Computed values

Calculations on the (21-31) surface plane of Th3Sb3As (space group R3c) with r2SCAN+rVV10 yield a surface energy γ of 1.19 J m⁻². Calculations on the (100) surface plane of Ca2TiReO6 (space group P21/c) with DFT (r2SCAN) (remark: may be polar) yield a surface energy γ of 1.52 J m⁻². With r2SCAN+rVV10, we obtain for the (001) surface plane of GaGe2Bi (space group I-42d) a surface energy γ of 0.74 J m⁻². Calculations on the (110) surface plane of MnCoIrSi (space group F-43m) with DFT (r2SCAN) yield a surface energy γ of 2.08 J m⁻². Calculations on the (21-31) surface of Ni6Si2B (space group P-62m) (no spin) with DFT (r2SCAN) yield a surface energy γ of 2.30 J m⁻². Calculations on the (100) surface of CaTcSiO5 (space group C2/c) with DFT (r2SCAN) yield a surface energy γ of 1.12 J m⁻². Calculations on the (121) surface plane of Zr3O (space group Imma) with DFT (r2SCAN) yield a surface energy γ of 2.02 J m⁻². Calculations on the (001) surface plane of CoTe2 (space group Pbca) with r2SCAN+rVV10 yield a surface energy γ of 0.57 J m⁻². With r2SCAN+rVV10, we obtain for the (102) surface plane of Tl2Sb2TeSeS2 (space group P-1) a surface energy γ of 0.26 J m⁻². With r2SCAN+rVV10, we obtain for the (0001) surface plane of Bi2Mg8Te5 (space group P3m1) (remark: may be polar) a surface energy γ of 0.48 J m⁻². With DFT (r2SCAN), we obtain for the (20-21) surface plane of ThNi2Al3 (space group P6/mmm) (without spin polarization) a surface energy γ of 1.78 J m⁻². With DFT (r2SCAN), we obtain for the (01-11) surface plane of MnRu2Al3 (space group P-3m1) a surface energy γ of 2.34 J m⁻². With DFT (r2SCAN), we obtain for the (010) surface of Fe2GeO5 (space group Pnnm) a surface energy γ of 0.59 J m⁻². Calculations on the (10-10) surface plane of Li2Fe2Os2O9 (space group P-3c1) with DFT (r2SCAN) yield a surface energy γ of 1.03 J m⁻². With DFT (r2SCAN), we obtain for the (001) surface of MnScZrS4 (space group Imma) a surface energy γ of 0.66 J m⁻². Calculations on the (10-10) surface plane of χ-WCo3 with DFT (r2SCAN) yield a surface energy γ of 2.71 J m⁻². With r2SCAN+rVV10, we obtain for the (20-25) surface of CuSnCl3 (space group R-3c) (remark: may be polar) a surface energy γ of 0.25 J m⁻². Calculations on the (001) surface of Ti2Mn2FeAl (space group Cmcm) with DFT (r2SCAN) yield a surface energy γ of 1.95 J m⁻². With r2SCAN+rVV10, we obtain for the (001) surface plane of CsRb2TlAt4 (space group Pmm2) (remark: perhaps lowered by a distortion) a surface energy γ of 0.17 J m⁻². With DFT (r2SCAN), we obtain for the (105) surface plane of NbWB2 (space group I41md) a surface energy γ of 3.20 J m⁻². With DFT (r2SCAN), we obtain for the (11-20) surface plane of ZrTi2Mn3 (space group R3m) a surface energy γ of 1.87 J m⁻². Calculations on the (010) surface plane of MnCu2 (space group Cmme) with DFT (r2SCAN) yield a surface energy γ of 1.73 J m⁻². Calculations on the (0001) surface plane of ScSiTe3 (space group R-3) with r2SCAN+rVV10 yield a surface energy γ of 0.14 J m⁻². With r2SCAN+rVV10, we obtain for the (10-11) surface of HgAsO3 (space group P-31m) a surface energy γ of 0.63 J m⁻². Calculations on the (11-20) surface plane of Li2PO3F (space group R-3) with DFT (r2SCAN) yield a surface energy γ of 0.19 J m⁻². Calculations on the (310) surface plane of spinel Ni2GeO4 with r2SCAN+U yield a surface energy γ of 1.95 J m⁻². With DFT (r2SCAN), we obtain for the (21-31) surface of ZrSi2O6 (space group P-31m) a surface energy γ of 1.59 J m⁻². Calculations on the (331) surface plane of Ca4MgCo (space group F-43m) (without spin polarization) with DFT (PBEsol) yield a surface energy γ of 0.67 J m⁻². With DFT (r2SCAN), we obtain for the (0001) surface plane of Cr2Zn (space group P-3m1) a surface energy γ of 1.85 J m⁻². Calculations on the (001) surface plane of CuNi4O5 (space group I4/m) with r2SCAN+U yield a surface energy γ of 0.99 J m⁻². Calculations on the (211) surface plane of YVO4 (space group P4/nbm) with DFT (r2SCAN) yield a surface energy γ of 0.79 J m⁻². With DFT (r2SCAN), we obtain for the (10-12) surface plane of NiZnP2 (space group P-3m1) (without spin polarization) a surface energy γ of 0.60 J m⁻².